Within r²SCAN on r²SCAN+rVV10 geometries, a surface N atom (bonded to 2 H and Si, and to B of the adsorbate; donating an H bond to N; level with the adsorbate-free surface's top heavy atom) beside intact adsorbed BH3 on (0001)-oriented β-Si3N4 with surface concentrations of 6.0 × 10¹⁴ NH2/cm² and 6.0 × 10¹⁴ NH/cm² (areal coverage of 0.67 per square nanometer) is found to have a Bader charge on N in the ground state of -1.68 e and a Bader charge of N with the core hole (hole charge included) of -1.49 e.

substitutional Si at the Co site 2.1 Å below the Al/Co-terminated CoAl(110) surface was studied in rev-vdW-DF2 (remark: this method missed its lab check on pure metals; metastable, as a structure with a displaced host atom lies lower), where its Si-on-Co substitutional formation energy E_form with chemical potentials from the elemental solids (Co ferromagnetic) equals 1.19 eV and its segregation energy relative to the equivalent site 4.1 Å below the surface (negative if this site is favored) equals -1.01 eV.

Bis(ethylcyclopentadienyl)ruthenium adsorbed on a full inhibitor layer of pivalic acid (bound by tBuCOOH → C5H9O2* + ½ H2; 3.4 per nm²), less one molecule per cell, on bare Cu(111) (1.48 nm² cell) was studied in r²SCAN+rVV10 (remark: not checked against measurements; the inhibitors move aside, over an unknown barrier), where its ΔE_ads for the molecularly adsorbed state (negative = stable) equals -0.82 eV.

Within r²SCAN with HSE06 band edges, Gd on the C site in 4H-silicon carbide (lattice site of multiplicity 2 and Wyckoff letter a, bonded to 4 Si, bond lengths averaging 1.89 Å) (remark: a further charge may be stable; this method missed its lab check) is found to have a minimum stable charge state of -1 e.

Within r²SCAN+rVV10 with PBEsol's Born charges and ε∞, perovskite-phase SrTiO3 with Ba occupying 1 of the Sr sites in 4 formula units ((001) film clamped to the lattice of SrVO3, space group Cmm2, pseudocubic axes a ≤ b, single domain at 0 K and fixed strain) (remark: this method missed its lab check; for one orientation of the dopants; the cell is polar, so this may be a frozen ferroelectric's response; omits the quantum motion that keeps real SrTiO3 non-polar) is found to have an average total (electronic + ionic) dielectric constant of 63.7, an out-of-plane static dielectric constant of 38.0, a static relative permittivity along the a axis of 70.5, a b-axis static k value of 82.6 and a static permittivity εc of 38.0.

Within PBEsol ΔSCF on r²SCAN+rVV10 geometries, an O atom (bonded to C, and to Si of the surface) of intact adsorbed CF3COOH on bare Si(100), with buckled dimers (p(2×2)) (coverage 0.85 per nm²) (remark: at best metastable, as a reacted form is lower) is found to have an O 1s core-electron binding energy (CEBE) from the adsorbate-free substrate's vacuum level on a scale anchored to one measured line of 536.62 eV.

Within r²SCAN ΔSCF on r²SCAN+rVV10 geometries, a C atom (in C6H17N2OZr; bonded to 3 H and N; one of 2 alike) of the adsorbed product of the step O-Zr(NEtMe)3* + H2O → O-Zr(NEtMe)2(OH)* + HNEtMe (earlier: Zr(NEtMe)4 binds at O-H and loses NEtMe as HNEtMe) on OH-terminated m-ZrO2(-111) (4.5 bridging OH nm⁻²) (areal coverage of 0.75 per square nanometer) (remark: its lab check passed, but had no case like this; the product may have lower forms) is found to have a C 1s core-electron binding energy (CEBE) from the adsorbate-free substrate's vacuum level on a scale anchored to one measured line of 290.16 eV.

Within LAK on r²SCAN geometries, an O vacancy (charge +1; the missing O was bonded to 3 In and 1 Zn; nearest metals In at 2.0 Å, Zn at 2.0 Å, In at 2.4 Å, In at 2.8 Å and Zn at 3.7 Å) in a-In–Ga–Zn–O with cation ratio In:Ga:Zn = 1:1:2 (remark: not checked against measurements; a learned potential made the glass; this form is never the stable one in HSE06) is found to have a square root of the second central moment of the full EPR spectrum due to In, Ga and H hyperfine interactions of 235.8 mT, a standard deviation of the complete electron paramagnetic resonance line shape from hyperfine coupling to all indium, gallium and hydrogen nuclei but the single largest contributor of 30.2 mT and a spin-density participation ratio normalised to a cell of about 160 atoms of 0.069.

Within DFT-r2SCAN, Ni substituting for Si at the coincidence interface of Pnma NiSi(010) with Ta-terminated WC-type TaN(0001) (one antisite atom per 1.42 nm², matched at 5:19 surface cells, rotated by 7.4°, TaN strained by 3.5% and -3%) (remark: not checked against measurements; an idealized interface, with no sites tried inside the TaN; the host has moments that may be an artifact; the conductor would break within itself first) is found to have a free-surface segregation energy of an antisite atom from a substitutional site in bulk NiSi to the NiSi fracture surface (negative if bound) of -1.74 eV.

adsorbed BCl2 on Rh(111) was studied in rev-vdW-DF2, where its Bader charge on the adsorbate (net) equals -0.05 e, its adsorption-induced work function change at a coverage of one adsorbate per 1.01 nm² equals -0.09 eV and its maximum harmonic vibrational wavenumber of the adsorbate equals 637 cm⁻¹.

CH3CC(a) → CH2CC(a) + H(a) on the Ru(10-11) facet was studied in optB88-vdW//rev-vdW-DF2 (remark: not checked against measurements), where its energy change of the surface reaction, each species adsorbed on its own equals 0.02 eV.

Within HSE06 at r²SCAN's lattice, the H-F pair (H_i–F_O) in α-quartz silicon dioxide [P3221] (charge 0, C1 symmetry, local vibrational mode: the 2nd highest of 4, a bend or wag of H across its bond to Si, in a phonon gap) (remark: its lab check passed, but had no case like this) is found to have a ν_harm of 939 cm⁻¹.